1. ordered AlSb0.125As0.875 (F-43m, #216), interstitial molybdenum (Mo_i), an ordered alloy: HSE06 hybrid DFT (remark: a lower state may be missing; this method missed its lab check on levels) emission width at 300 K (hole capture at charge 0) 0.26 eV